Relaxed structures from a DFT study of a Ga vacancy near the interface of pseudomorphic Al0.5Ga0.5N on GaN(0001)

They can include metastable forms and reference structures, such as a clean host or a free molecule. Learned potentials proposed many of the starting structures, and made any amorphous part.

A periodic cell (Al40Ga119N160, charge +4, net moment 1 μB), relaxed in HSE06:
319
Lattice="12.7344 0 0 0 11.0283 0 0 0 25.6158" pbc="T T T"
N 3.17 1.841 0.658
N 9.555 1.86 0.659
N 12.729 1.853 0.69
N 1.604 4.582 0.661
N 4.79 4.565 0.699
N 7.982 4.604 0.659
N 11.151 4.603 0.706
N 3.181 7.327 0.693
N 0.002 7.35 0.659
N 6.369 7.355 0.668
N 9.562 7.361 0.689
N 1.591 10.108 0.702
N 4.769 10.084 0.66
N 7.937 10.13 0.699
N 11.135 10.12 0.662
Ga 1.533 0.906 1.347
Ga 11.194 0.909 1.344
Ga 0.011 3.689 1.349
Ga 1.573 6.415 1.332
Ga 11.164 6.44 1.347
Ga 7.982 6.494 1.347
Ga 3.132 9.134 1.348
Ga 9.598 9.166 1.349
Ga 12.727 9.176 1.33
Ga 4.438 0.719 1.444
Ga 3.16 3.669 1.361
Ga 9.584 3.698 1.37
Ga 4.764 6.474 1.35
Ga 6.348 9.177 1.364
Ga 8.273 0.769 1.465
Ga 6.399 4.025 1.466
N 1.593 0.919 3.284
N 4.771 0.912 3.276
N 7.962 0.923 3.294
N 11.135 0.921 3.281
N 0.003 3.676 3.289
N 3.184 3.673 3.291
N 6.377 3.675 3.294
N 9.554 3.678 3.295
N 1.589 6.43 3.279
N 4.78 6.423 3.284
N 7.958 6.428 3.282
N 11.142 6.439 3.287
N 3.185 9.187 3.284
N 6.365 9.184 3.292
N 9.544 9.197 3.282
N 12.728 9.192 3.277
Ga 6.362 1.833 3.943
Ga 3.173 7.343 3.949
Ga 0.001 7.356 3.945
Ga 1.583 10.104 3.946
Ga -0.001 1.843 3.952
Ga 3.155 1.853 3.974
Ga 9.581 1.86 3.983
Ga 1.583 4.602 3.953
Ga 4.746 4.602 3.974
Ga 7.995 4.609 3.983
Ga 11.159 4.607 3.952
Ga 6.367 7.34 3.959
Ga 9.559 7.352 3.952
Ga 4.773 10.073 3.975
Ga 7.954 10.077 3.975
Ga 11.147 10.108 3.951
N 3.184 1.836 5.893
N 6.364 1.836 5.866
N 9.549 1.839 5.899
N 12.733 1.836 5.886
N 1.593 4.593 5.888
N 4.776 4.592 5.893
N 7.959 4.594 5.899
N 11.142 4.595 5.888
N 3.185 7.349 5.884
N 6.366 7.35 5.889
N 0 7.352 5.884
N 9.548 7.353 5.886
N 1.591 10.108 5.883
N 4.774 10.108 5.893
N 7.956 10.11 5.893
N 11.14 10.109 5.885
Ga 1.586 0.913 6.549
Ga 4.773 0.917 6.55
Ga 0 3.675 6.547
Ga 1.589 6.433 6.544
Ga 11.144 6.434 6.545
Ga -0.001 9.187 6.542
Ga 3.175 9.185 6.548
Ga 7.957 0.919 6.551
Ga 11.146 0.914 6.551
Ga 3.178 3.677 6.554
Ga 6.366 3.674 6.551
Ga 9.558 3.68 6.558
Ga 4.773 6.435 6.552
Ga 7.96 6.438 6.554
Ga 6.365 9.185 6.555
Ga 9.555 9.188 6.551
N 1.59 0.917 8.487
N 4.775 0.918 8.483
N 7.954 0.919 8.486
N 11.14 0.918 8.486
N 3.182 3.674 8.487
N 6.365 3.672 8.487
N 9.55 3.675 8.49
N 12.732 3.674 8.487
N 1.59 6.432 8.483
N 4.774 6.431 8.489
N 7.957 6.432 8.488
N 11.14 6.432 8.486
N 3.181 9.188 8.486
N 6.365 9.188 8.488
N 9.548 9.189 8.488
N 12.732 9.189 8.482
Ga 3.182 1.836 9.134
Ga 6.364 1.835 9.141
Ga 9.55 1.837 9.136
Ga 12.731 1.837 9.136
Ga 1.59 4.596 9.133
Ga 4.772 4.592 9.138
Ga 7.958 4.594 9.136
Ga 11.142 4.595 9.137
Ga 3.179 7.349 9.136
Ga -0.001 7.352 9.131
Ga 6.366 7.35 9.137
Ga 9.549 7.35 9.138
Ga 1.587 10.106 9.135
Ga 4.773 10.108 9.135
Ga 7.956 10.107 9.138
Ga 11.143 10.108 9.134
N 3.184 1.837 11.079
N 6.362 1.835 11.088
N 9.55 1.837 11.08
N 12.729 1.835 11.084
N 1.592 4.595 11.078
N 4.772 4.591 11.085
N 7.958 4.595 11.081
N 11.138 4.593 11.085
N 3.179 7.348 11.084
N 9.546 7.349 11.085
N 0 7.352 11.077
N 6.367 7.352 11.081
N 1.586 10.105 11.083
N 4.775 10.109 11.079
N 7.954 10.107 11.085
N 11.142 10.108 11.079
Ga 1.59 0.917 11.713
Ga 4.769 0.915 11.727
Ga 7.958 0.918 11.717
Ga 11.138 0.915 11.725
Ga 0 3.676 11.714
Ga 3.178 3.673 11.724
Ga 6.367 3.676 11.718
Ga 9.547 3.674 11.726
Ga 1.586 6.43 11.725
Ga 4.774 6.433 11.716
Ga 7.954 6.431 11.728
Ga 11.142 6.434 11.715
Ga 3.182 9.188 11.714
Ga 6.362 9.187 11.726
Ga 9.55 9.19 11.715
Ga 12.729 9.187 11.725
N 1.618 0.934 13.665
N 4.742 0.899 13.693
N 7.986 0.935 13.67
N 11.109 0.899 13.69
N 0.028 3.692 13.666
N 3.151 3.658 13.689
N 6.395 3.692 13.671
N 9.519 3.658 13.691
N 1.559 6.414 13.69
N 4.804 6.449 13.668
N 7.926 6.415 13.693
N 11.17 6.451 13.667
N 3.21 9.204 13.666
N 6.335 9.17 13.691
N 9.578 9.207 13.667
N 12.7 9.171 13.69
Al 3.176 1.837 14.261
Ga 6.366 1.837 14.277
Al 9.548 1.836 14.264
Ga 12.733 1.838 14.274
Al 1.588 4.593 14.264
Ga 4.774 4.595 14.276
Al 7.957 4.594 14.265
Ga 11.144 4.597 14.275
Ga 3.183 7.35 14.277
Al 6.363 7.349 14.267
Ga 9.551 7.353 14.278
Al 12.731 7.35 14.265
Ga 1.59 10.108 14.274
Al 4.77 10.103 14.263
Ga 7.958 10.107 14.276
Al 11.138 10.107 14.265
N 3.142 1.819 16.163
N 9.516 1.819 16.167
N 0.023 1.854 16.239
N 6.39 1.852 16.248
N 1.558 4.574 16.166
N 4.802 4.61 16.243
N 7.926 4.578 16.169
N 11.171 4.613 16.241
N 6.332 7.331 16.172
N 12.7 7.332 16.167
N 3.21 7.362 16.242
N 9.577 7.37 16.245
N 1.616 10.122 16.239
N 4.739 10.081 16.165
N 7.984 10.124 16.244
N 11.105 10.089 16.169
Al 1.588 0.917 16.783
Ga 4.752 0.905 16.771
Al 7.964 0.919 16.78
Ga 11.133 0.912 16.787
Al 0.004 3.678 16.786
Ga 3.172 3.671 16.787
Al 6.37 3.682 16.78
Ga 9.545 3.673 16.783
Ga 1.58 6.426 16.791
Al 4.777 6.433 16.792
Ga 7.95 6.43 16.791
Al 11.146 6.438 16.789
Al 3.18 9.185 16.785
Ga 6.356 9.182 16.789
Al 9.551 9.193 16.792
Ga 12.722 9.183 16.79
N 1.613 0.932 18.689
N 4.721 0.885 18.745
N 7.992 0.939 18.695
N 0.035 3.695 18.694
N 6.404 3.697 18.696
N 4.81 6.444 18.707
N 11.173 6.458 18.697
N 3.207 9.196 18.692
N 9.574 9.215 18.707
N 11.106 0.901 18.764
N 3.156 3.657 18.768
N 9.525 3.663 18.76
N 1.557 6.411 18.766
N 7.928 6.418 18.77
N 6.336 9.17 18.772
N 12.695 9.172 18.764
Ga 6.347 1.828 19.229
Ga 0.002 1.842 19.301
Al 3.161 1.83 19.291
Al 9.551 1.844 19.29
Al 1.587 4.591 19.308
Ga 4.784 4.593 19.303
Al 7.965 4.597 19.291
Ga 11.158 4.606 19.299
Ga 3.186 7.346 19.31
Al 6.361 7.346 19.311
Ga 9.558 7.361 19.309
Al 12.729 7.351 19.309
Ga 1.591 10.108 19.303
Al 4.756 10.091 19.293
Ga 7.959 10.118 19.304
Al 11.135 10.107 19.31
N 3.126 1.812 21.201
N 6.345 1.828 21.207
N 9.509 1.838 21.212
N 1.568 4.568 21.218
N 7.939 4.572 21.215
N 6.334 7.331 21.228
N 12.702 7.335 21.216
N 4.726 10.066 21.202
N 11.097 10.094 21.222
N 0.017 1.856 21.287
N 4.841 4.576 21.331
N 11.184 4.627 21.283
N 3.223 7.343 21.296
N 9.572 7.388 21.3
N 1.616 10.117 21.287
N 7.969 10.174 21.336
Al 7.922 0.994 21.716
Al 6.415 3.613 21.715
Al 1.577 0.91 21.822
Ga 4.737 0.894 21.756
Ga 11.126 0.915 21.809
Al 0.01 3.68 21.826
Ga 3.174 3.654 21.813
Ga 9.572 3.691 21.808
Ga 1.578 6.42 21.826
Al 4.79 6.413 21.833
Ga 7.952 6.431 21.812
Al 11.15 6.451 21.828
Al 3.174 9.169 21.825
Ga 6.341 9.187 21.814
Al 9.542 9.217 21.832
Ga 12.717 9.184 21.828
N 4.493 0.745 23.71
N 1.586 0.925 23.738
N 7.754 1.315 23.712
N 6.606 3.318 23.712
N 0.044 3.696 23.739
N 11.172 6.48 23.74
N 3.197 9.162 23.741
N 11.06 0.908 23.798
N 3.162 3.635 23.807
N 9.568 3.691 23.805
N 1.549 6.399 23.804
N 4.841 6.384 23.756
N 7.917 6.391 23.803
N 6.318 9.162 23.812
N 12.675 9.177 23.806
N 9.536 9.265 23.754
Ga 12.721 1.849 24.347
N 6.964 2.191 24.312
Ga 9.561 7.372 24.349
Al 3.102 1.837 24.373
Al 9.633 1.933 24.398
Al 1.584 4.593 24.374
Ga 4.731 4.561 24.387
Al 8.085 4.635 24.398
Ga 11.199 4.639 24.366
Ga 3.173 7.312 24.351
Al 6.366 7.323 24.38
Al 12.732 7.362 24.372
Al 4.736 10.024 24.376
Ga 1.576 10.095 24.355
Ga 7.906 10.067 24.39
Al 11.128 10.119 24.374

A periodic cell (Al40Ga119N160, charge +3), relaxed in HSE06:
319
Lattice="12.7344 0 0 0 11.0283 0 0 0 25.6158" pbc="T T T"
N 3.151 1.838 0.661
N 9.552 1.863 0.661
N 12.722 1.854 0.696
N 1.6 4.58 0.665
N 4.789 4.559 0.698
N 7.982 4.604 0.661
N 11.15 4.605 0.71
N -0.001 7.35 0.663
N 3.177 7.319 0.698
N 6.367 7.35 0.67
N 9.559 7.362 0.692
N 1.586 10.105 0.704
N 4.757 10.068 0.663
N 7.932 10.132 0.698
N 11.131 10.12 0.665
Ga 1.536 0.908 1.335
Ga 11.188 0.91 1.339
Ga 0.01 3.687 1.345
Ga 3.157 3.658 1.348
Ga 1.572 6.412 1.327
Ga 11.162 6.442 1.343
Ga 4.762 6.467 1.342
Ga 7.978 6.492 1.34
Ga 3.136 9.134 1.335
Ga 6.337 9.178 1.349
Ga 9.589 9.169 1.341
Ga 12.726 9.178 1.323
Ga 4.446 0.723 1.402
Ga 9.582 3.698 1.365
Ga 8.263 0.772 1.454
Ga 6.397 4.018 1.456
N 1.589 0.917 3.283
N 4.772 0.913 3.256
N 7.96 0.924 3.29
N 11.131 0.92 3.282
N 0.001 3.675 3.291
N 3.182 3.672 3.287
N 6.377 3.674 3.291
N 9.553 3.678 3.295
N 1.586 6.428 3.28
N 4.778 6.421 3.282
N 7.957 6.427 3.281
N 11.14 6.439 3.288
N 3.181 9.184 3.283
N 6.363 9.183 3.287
N 9.541 9.197 3.28
N 12.725 9.19 3.277
Ga 6.356 1.831 3.932
Ga 12.733 1.841 3.945
Ga 1.583 4.6 3.946
Ga 11.157 4.606 3.947
Ga 3.172 7.343 3.94
Ga 6.364 7.341 3.95
Ga 0 7.355 3.939
Ga 9.556 7.353 3.945
Ga 1.581 10.103 3.937
Ga 11.144 10.107 3.944
Ga 3.156 1.848 3.956
Ga 9.578 1.859 3.976
Ga 4.744 4.6 3.965
Ga 7.992 4.608 3.976
Ga 4.769 10.077 3.957
Ga 7.95 10.077 3.965
N 3.183 1.834 5.884
N 6.363 1.835 5.86
N 9.547 1.838 5.896
N 12.731 1.836 5.885
N 1.591 4.592 5.886
N 4.775 4.59 5.889
N 7.958 4.594 5.896
N 11.141 4.595 5.887
N 3.184 7.348 5.881
N 6.365 7.349 5.885
N 9.546 7.353 5.884
N 12.733 7.351 5.883
N 1.589 10.106 5.879
N 4.773 10.108 5.884
N 7.954 10.109 5.889
N 11.138 10.108 5.883
Ga 1.585 0.912 6.539
Ga 4.771 0.916 6.539
Ga 7.954 0.918 6.543
Ga 11.145 0.914 6.544
Ga 3.177 3.674 6.544
Ga 6.365 3.672 6.543
Ga 12.733 3.675 6.541
Ga 1.588 6.432 6.537
Ga 4.771 6.434 6.544
Ga 7.958 6.438 6.547
Ga 11.143 6.434 6.54
Ga 3.175 9.185 6.538
Ga 6.362 9.186 6.545
Ga 9.552 9.188 6.544
Ga 12.732 9.187 6.536
Ga 9.556 3.679 6.552
N 1.589 0.917 8.482
N 4.775 0.918 8.477
N 7.953 0.918 8.482
N 11.139 0.917 8.483
N 3.182 3.673 8.482
N 6.365 3.671 8.482
N 9.549 3.675 8.487
N 12.731 3.674 8.484
N 1.589 6.431 8.479
N 4.773 6.43 8.484
N 7.956 6.432 8.484
N 11.139 6.432 8.484
N 3.181 9.188 8.481
N 6.364 9.188 8.482
N 9.547 9.189 8.485
N 12.731 9.189 8.479
Ga 3.181 1.836 9.128
Ga 6.362 1.835 9.135
Ga 9.55 1.836 9.131
Ga 12.731 1.836 9.131
Ga 1.59 4.595 9.128
Ga 4.771 4.592 9.132
Ga 7.957 4.594 9.132
Ga 11.141 4.595 9.134
Ga 3.179 7.349 9.13
Ga 9.548 7.35 9.134
Ga -0.001 7.352 9.127
Ga 6.365 7.35 9.131
Ga 1.587 10.106 9.129
Ga 4.772 10.107 9.128
Ga 7.955 10.107 9.133
Ga 11.142 10.107 9.13
N 3.183 1.837 11.074
N 6.362 1.835 11.082
N 9.549 1.837 11.076
N 12.729 1.835 11.08
N 1.592 4.595 11.074
N 4.771 4.591 11.08
N 7.958 4.595 11.077
N 11.138 4.593 11.082
N 3.179 7.348 11.079
N 9.545 7.349 11.082
N 0 7.352 11.075
N 6.367 7.351 11.076
N 1.586 10.105 11.079
N 4.774 10.108 11.074
N 7.953 10.107 11.081
N 11.142 10.108 11.076
Ga 1.59 0.917 11.711
Ga 4.769 0.915 11.724
Ga 7.958 0.918 11.715
Ga 11.138 0.915 11.724
Ga 0 3.675 11.713
Ga 3.178 3.673 11.722
Ga 6.366 3.676 11.715
Ga 9.546 3.673 11.725
Ga 1.587 6.43 11.723
Ga 4.774 6.432 11.713
Ga 7.954 6.431 11.726
Ga 11.142 6.434 11.714
Ga 3.181 9.188 11.711
Ga 6.362 9.187 11.724
Ga 9.55 9.19 11.714
Ga 12.729 9.187 11.724
N 1.619 0.934 13.661
N 4.742 0.899 13.688
N 7.987 0.935 13.666
N 11.109 0.9 13.688
N 0.029 3.692 13.664
N 3.151 3.658 13.685
N 6.396 3.692 13.666
N 9.519 3.658 13.689
N 1.559 6.414 13.687
N 4.804 6.449 13.664
N 7.926 6.415 13.69
N 11.17 6.451 13.665
N 3.21 9.204 13.662
N 6.335 9.17 13.687
N 9.578 9.207 13.665
N 12.701 9.171 13.687
Ga 0 1.838 14.277
Al 3.177 1.837 14.262
Ga 6.366 1.838 14.278
Al 9.548 1.836 14.265
Al 1.589 4.593 14.266
Ga 4.774 4.595 14.278
Al 7.956 4.594 14.267
Ga 11.144 4.596 14.278
Al 6.363 7.35 14.269
Ga 3.184 7.351 14.28
Ga 9.551 7.354 14.281
Al 12.732 7.351 14.267
Ga 1.591 10.108 14.277
Al 4.771 10.103 14.263
Ga 7.958 10.108 14.279
Al 11.139 10.107 14.267
N 3.143 1.82 16.159
N 9.517 1.819 16.166
N 0.025 1.853 16.238
N 6.391 1.852 16.242
N 1.56 4.574 16.166
N 4.802 4.61 16.241
N 7.926 4.578 16.167
N 11.172 4.614 16.241
N 6.332 7.332 16.171
N 12.701 7.333 16.166
N 3.211 7.363 16.242
N 9.577 7.371 16.244
N 1.618 10.123 16.238
N 4.739 10.081 16.16
N 7.984 10.124 16.242
N 11.106 10.089 16.168
Al 1.592 0.919 16.791
Ga 4.753 0.905 16.779
Al 7.963 0.92 16.788
Ga 11.133 0.913 16.794
Al 0.006 3.678 16.792
Ga 3.174 3.668 16.797
Al 6.37 3.68 16.788
Ga 9.544 3.673 16.79
Ga 1.582 6.426 16.798
Al 4.778 6.432 16.798
Ga 7.949 6.43 16.797
Al 11.147 6.439 16.794
Al 3.184 9.187 16.794
Ga 6.354 9.184 16.799
Al 9.551 9.195 16.798
Ga 12.724 9.184 16.797
N 1.618 0.934 18.692
N 4.723 0.886 18.738
N 7.991 0.94 18.695
N 0.037 3.695 18.695
N 6.404 3.695 18.696
N 4.811 6.444 18.708
N 11.174 6.459 18.698
N 3.211 9.199 18.695
N 9.575 9.216 18.708
N 11.108 0.902 18.765
N 3.158 3.655 18.77
N 9.525 3.663 18.762
N 1.559 6.412 18.767
N 7.928 6.418 18.771
N 6.335 9.173 18.774
N 12.697 9.173 18.766
Ga 0.008 1.841 19.312
Al 3.171 1.825 19.317
Ga 6.341 1.824 19.258
Al 9.549 1.843 19.299
Al 1.591 4.589 19.317
Ga 4.786 4.591 19.316
Al 7.962 4.595 19.301
Ga 11.159 4.606 19.307
Al 6.36 7.349 19.32
Ga 3.189 7.35 19.322
Ga 9.558 7.362 19.317
Al 12.732 7.352 19.317
Ga 1.597 10.11 19.317
Al 4.758 10.101 19.319
Ga 7.958 10.121 19.317
Al 11.136 10.108 19.318
N 3.134 1.809 21.211
N 6.346 1.828 21.214
N 9.51 1.837 21.216
N 1.569 4.568 21.221
N 7.938 4.572 21.22
N 6.334 7.332 21.231
N 12.704 7.335 21.221
N 4.728 10.073 21.212
N 11.098 10.094 21.225
N 0.019 1.856 21.29
N 4.843 4.576 21.333
N 11.185 4.628 21.286
N 3.225 7.344 21.3
N 9.573 7.389 21.304
N 1.619 10.117 21.293
N 7.971 10.175 21.337
Al 7.915 0.998 21.734
Al 6.414 3.603 21.733
Al 1.589 0.914 21.842
Ga 11.127 0.917 21.819
Ga 3.176 3.643 21.828
Al 0.013 3.68 21.834
Ga 9.571 3.691 21.817
Ga 1.582 6.419 21.837
Al 4.792 6.411 21.843
Ga 7.949 6.432 21.82
Al 11.151 6.453 21.835
Al 3.184 9.175 21.845
Ga 6.333 9.193 21.829
Al 9.54 9.22 21.841
Ga 12.722 9.186 21.838
Ga 4.736 0.892 21.902
N 1.579 0.931 23.749
N 7.777 1.317 23.72
N 6.625 3.329 23.72
N 0.042 3.697 23.744
N 11.171 6.484 23.745
N 4.622 0.818 23.795
N 11.056 0.91 23.803
N 3.161 3.626 23.812
N 9.574 3.698 23.809
N 1.548 6.392 23.811
N 4.843 6.375 23.762
N 7.915 6.392 23.808
N 3.2 9.149 23.753
N 6.312 9.165 23.816
N 12.675 9.178 23.812
N 9.53 9.271 23.759
Al 3.184 1.783 24.345
Ga 12.729 1.846 24.349
N 6.956 2.183 24.321
Ga 9.555 7.377 24.348
Ga 1.591 10.101 24.349
Al 4.729 10.119 24.346
Al 9.62 1.932 24.392
Ga 4.739 4.538 24.378
Al 1.594 4.58 24.374
Al 8.075 4.626 24.392
Ga 11.2 4.64 24.367
Ga 3.178 7.315 24.352
Al 6.359 7.334 24.378
Al 0.001 7.362 24.373
Ga 7.887 10.096 24.379
Al 11.126 10.122 24.374

A periodic cell (Al40Ga119N160, charge +3), relaxed in HSE06:
319
Lattice="12.7344 0 0 0 11.0283 0 0 0 25.6158" pbc="T T T"
N 6.875 1.94 0.221
N 0.016 1.841 0.712
N 3.174 1.832 0.661
N 9.635 1.841 0.696
N 1.607 4.576 0.663
N 4.793 4.561 0.679
N 8.014 4.621 0.679
N 11.169 4.598 0.714
N 0.012 7.34 0.67
N 3.197 7.309 0.706
N 6.374 7.334 0.676
N 9.572 7.343 0.711
N 1.606 10.096 0.711
N 4.779 10.062 0.665
N 7.979 10.053 0.745
N 11.155 10.101 0.679
Ga 8.128 0.823 1.344
Ga 6.419 3.722 1.256
Ga 1.586 6.408 1.34
Ga 3.163 9.133 1.349
Ga 0.008 9.171 1.338
Ga 4.5 0.732 1.392
Ga 1.562 0.899 1.35
Ga 11.198 0.893 1.363
Ga 3.162 3.643 1.359
Ga 0.022 3.67 1.361
Ga 9.612 3.662 1.383
Ga 4.796 6.442 1.367
Ga 11.171 6.433 1.36
Ga 7.974 6.472 1.371
Ga 6.365 9.164 1.362
Ga 9.599 9.164 1.371
N 6.385 3.634 3.19
N 1.605 0.905 3.294
N 4.783 0.899 3.256
N 7.97 0.907 3.253
N 11.157 0.902 3.303
N 0.014 3.664 3.301
N 3.193 3.66 3.286
N 9.566 3.663 3.303
N 1.599 6.416 3.287
N 4.791 6.409 3.293
N 7.966 6.419 3.299
N 11.154 6.423 3.301
N 0.009 9.175 3.289
N 3.195 9.17 3.292
N 6.373 9.169 3.298
N 9.565 9.176 3.307
Ga 6.384 1.819 3.911
Ga 9.571 1.824 3.949
Ga 4.791 4.568 3.921
Ga 7.97 4.576 3.929
Ga 0.012 7.342 3.949
Ga 3.187 7.328 3.947
Ga 1.597 10.091 3.945
Ga 7.969 10.086 3.943
Ga 0.011 1.827 3.955
Ga 3.178 1.833 3.956
Ga 1.598 4.588 3.953
Ga 11.162 4.59 3.957
Ga 6.377 7.333 3.96
Ga 9.566 7.337 3.958
Ga 4.785 10.069 3.958
Ga 11.16 10.092 3.957
N 0.007 1.827 5.896
N 3.193 1.825 5.886
N 6.372 1.825 5.852
N 9.553 1.824 5.886
N 1.601 4.583 5.892
N 4.79 4.575 5.865
N 7.957 4.577 5.87
N 11.149 4.584 5.896
N 0.007 7.34 5.893
N 3.192 7.337 5.888
N 6.372 7.339 5.894
N 9.555 7.338 5.897
N 1.599 10.097 5.889
N 4.781 10.099 5.889
N 7.963 10.1 5.883
N 11.149 10.097 5.897
Ga 1.596 0.904 6.541
Ga 4.784 0.909 6.534
Ga 7.962 0.908 6.534
Ga 11.148 0.907 6.54
Ga 0.007 3.665 6.544
Ga 3.193 3.666 6.534
Ga 6.373 3.659 6.533
Ga 9.554 3.665 6.533
Ga 1.597 6.422 6.541
Ga 4.781 6.415 6.535
Ga 7.963 6.417 6.537
Ga 11.149 6.423 6.545
Ga 0.006 9.178 6.541
Ga 3.186 9.176 6.54
Ga 6.374 9.178 6.54
Ga 9.555 9.179 6.541
N 1.595 0.911 8.488
N 4.779 0.913 8.479
N 7.956 0.913 8.481
N 11.141 0.913 8.486
N 0.001 3.669 8.491
N 3.188 3.668 8.48
N 6.368 3.665 8.479
N 9.549 3.668 8.48
N 1.594 6.425 8.486
N 4.777 6.42 8.483
N 7.959 6.421 8.483
N 11.142 6.426 8.491
N 0.001 9.183 8.486
N 3.186 9.181 8.487
N 6.368 9.181 8.485
N 9.548 9.182 8.488
Ga -0.001 1.83 9.128
Ga 3.187 1.832 9.126
Ga 6.367 1.83 9.132
Ga 9.55 1.832 9.126
Ga 1.595 4.588 9.126
Ga 4.777 4.585 9.13
Ga 7.959 4.586 9.128
Ga 11.14 4.587 9.129
Ga 0.002 7.346 9.127
Ga 3.185 7.342 9.128
Ga 6.369 7.342 9.126
Ga 9.548 7.343 9.129
Ga 1.592 10.1 9.128
Ga 4.777 10.103 9.125
Ga 7.958 10.103 9.129
Ga 11.143 10.102 9.125
N 3.184 1.836 11.079
N 6.361 1.835 11.086
N 9.546 1.837 11.08
N 12.727 1.832 11.082
N 1.592 4.591 11.078
N 4.772 4.589 11.086
N 7.955 4.591 11.081
N 11.133 4.589 11.085
N 3.18 7.346 11.084
N 6.366 7.348 11.08
N 9.541 7.346 11.085
N 12.732 7.35 11.078
N 1.586 10.104 11.082
N 4.775 10.109 11.077
N 7.952 10.107 11.084
N 11.14 10.107 11.076
Ga 1.589 0.917 11.706
Ga 4.771 0.915 11.724
Ga 7.955 0.918 11.715
Ga 11.135 0.914 11.719
Ga 3.179 3.672 11.723
Ga 6.365 3.674 11.719
Ga 9.541 3.672 11.726
Ga 12.731 3.673 11.707
Ga 1.585 6.429 11.718
Ga 4.774 6.429 11.714
Ga 7.952 6.426 11.727
Ga 11.139 6.431 11.709
Ga 3.181 9.188 11.707
Ga 6.361 9.185 11.718
Ga 9.548 9.189 11.709
Ga 12.726 9.186 11.719
N 1.612 0.938 13.661
N 4.741 0.904 13.697
N 7.977 0.94 13.675
N 11.102 0.903 13.688
N 0.021 3.695 13.663
N 3.149 3.662 13.696
N 6.39 3.695 13.68
N 9.507 3.662 13.7
N 1.552 6.418 13.685
N 4.799 6.447 13.675
N 7.921 6.412 13.701
N 11.164 6.453 13.665
N 3.206 9.209 13.661
N 6.33 9.173 13.686
N 9.572 9.21 13.665
N 12.694 9.175 13.687
Al 3.171 1.837 14.258
Ga 6.361 1.845 14.291
Al 9.542 1.838 14.265
Ga 12.726 1.84 14.272
Al 1.579 4.598 14.257
Ga 4.773 4.596 14.291
Al 7.946 4.594 14.285
Ga 11.137 4.6 14.273
Ga 3.174 7.356 14.27
Al 6.359 7.356 14.264
Ga 9.547 7.358 14.275
Al 12.724 7.355 14.261
Ga 1.584 10.112 14.271
Al 4.767 10.106 14.259
Ga 7.953 10.11 14.274
Al 11.132 10.111 14.265
N 3.133 1.821 16.158
N 9.508 1.823 16.167
N 0.012 1.859 16.238
N 1.543 4.584 16.158
N 7.907 4.577 16.209
N 11.158 4.62 16.24
N 6.326 7.346 16.168
N 12.689 7.34 16.163
N 3.197 7.374 16.234
N 9.57 7.38 16.243
N 1.606 10.13 16.234
N 4.733 10.089 16.161
N 7.976 10.131 16.24
N 11.097 10.097 16.169
N 6.383 1.868 16.278
N 4.799 4.613 16.278
Al 1.577 0.923 16.786
Ga 4.739 0.908 16.778
Al 7.961 0.921 16.788
Ga 11.122 0.918 16.8
Ga 3.146 3.669 16.775
Al 6.359 3.683 16.841
Ga 9.544 3.669 16.791
Al 12.725 3.683 16.785
Ga 1.568 6.435 16.789
Al 11.137 6.446 16.791
Al 4.766 6.458 16.78
Ga 7.942 6.451 16.789
Al 3.171 9.198 16.786
Ga 6.35 9.198 16.8
Al 9.543 9.204 16.798
Ga 12.713 9.191 16.794
N 1.603 0.944 18.687
N 4.707 0.889 18.744
N 7.991 0.936 18.694
N 0.016 3.701 18.688
N 3.113 3.659 18.746
N 4.792 6.489 18.686
N 11.162 6.466 18.697
N 3.195 9.219 18.688
N 9.566 9.229 18.71
N 11.089 0.912 18.776
N 9.524 3.659 18.768
N 1.544 6.423 18.759
N 7.922 6.446 18.764
N 6.329 9.191 18.776
N 12.685 9.183 18.763
N 6.382 3.703 18.855
Ga 4.675 4.66 19.247
Ga 6.345 1.74 19.27
Al 3.15 1.832 19.314
Al 9.53 1.839 19.338
Ga 12.726 1.849 19.314
Al 1.554 4.603 19.309
Al 8.014 4.646 19.275
Ga 11.152 4.615 19.312
Ga 3.16 7.381 19.315
Al 6.352 7.372 19.32
Ga 9.558 7.384 19.323
Al 12.717 7.364 19.317
Ga 1.58 10.123 19.318
Al 4.744 10.102 19.326
Ga 7.957 10.126 19.349
Al 11.127 10.118 19.325
N 3.122 1.828 21.203
Al 6.337 3.681 21.164
N 1.537 4.584 21.21
N 7.935 4.602 21.211
N 6.324 7.345 21.228
N 12.688 7.345 21.219
N 4.724 10.089 21.213
N 11.09 10.102 21.228
N 9.473 1.831 21.263
N 0.006 1.865 21.286
N 6.353 1.851 21.268
N 4.764 4.633 21.265
N 11.16 4.632 21.289
N 3.2 7.373 21.288
N 9.564 7.401 21.303
N 1.607 10.134 21.289
N 7.962 10.19 21.356
Al 1.578 0.927 21.848
Ga 11.121 0.92 21.841
Ga 3.14 3.659 21.809
Ga 9.548 3.686 21.828
Al 12.725 3.683 21.832
Ga 1.565 6.434 21.836
Al 4.766 6.451 21.822
Ga 7.939 6.456 21.829
Al 11.138 6.46 21.842
Al 3.173 9.202 21.847
Ga 12.714 9.197 21.847
Ga 4.719 0.912 21.922
Al 7.893 0.995 21.891
Ga 6.329 9.209 21.855
Al 9.536 9.232 21.86
N 1.581 0.944 23.749
N 0.024 3.688 23.737
N 4.816 6.439 23.738
N 3.194 9.176 23.749
N 4.603 0.817 23.789
N 11.091 0.903 23.81
N 3.106 3.641 23.788
N 9.566 3.673 23.809
N 1.543 6.398 23.809
N 7.927 6.424 23.807
N 11.169 6.477 23.75
N 6.32 9.165 23.828
N 12.685 9.177 23.815
N 9.553 9.27 23.767
N 7.893 1.089 23.946
Ga 0.002 1.837 24.375
Al 3.187 1.784 24.354
Al 9.65 1.89 24.439
Al 1.537 4.586 24.381
Ga 11.218 4.635 24.383
Ga 3.139 7.377 24.372
Al 6.36 7.353 24.401
Ga 9.586 7.424 24.382
Al 12.733 7.367 24.387
Ga 1.591 10.12 24.364
Al 4.739 10.129 24.355
Ga 7.912 10.092 24.437
Al 11.142 10.12 24.398
Ga 4.446 4.748 24.456
Al 8.302 4.778 24.504
N 7.068 2.026 24.601
